Computed values

According to r2SCAN-L, Ba₄FO₃ (Pm3̄m, #221) has an average volume per atom of 21.0 A^3/atom.

According to r²SCAN, SnTi₂ (I4/mmm, #139) (+2.4% shear deformation between [001] and [100]) (remark: without LO-TO splitting) has a highest-frequency Γ mode without LO–TO splitting of 270 cm⁻¹.

According to MACE-MPA-0 (machine-learned potential), LaRh2Si2N (I4/mmm) has an average volume per atom of 15.8 A^3/atom.

According to GGA-PBEsol, L12 NiAu3 (Pm-3m) has an average volume per atom of 15.4 A^3/atom.

According to GGA-PBEsol, N₄NbTiZr₂ (Pmm2, #25) has a lowest optical-branch frequency at the BZ center (negative for an imaginary mode) of 177.8 cm⁻¹, an electron-phonon mass enhancement parameter λ of 0.489 and an electron mean free path at 300 K of 5.463 nm.

At the r²SCAN level, MgTl2SeSTe2 (P1) shows a formation energy of -0.48 eV per atom.

According to r2SCAN+rVV10, CuGe₂MnY (I4̄m2, #119) has a net magnetization of 0.74 μB per atom.

At the PET-OMat-S (machine-learned potential) level, AlGaOs (I4mm, #107) shows an average volume per atom of 14.2 A^3/atom.